Zr4Ti3 in P63/m, (30-31) surface | r2SCAN | work function φ: 3.63 eV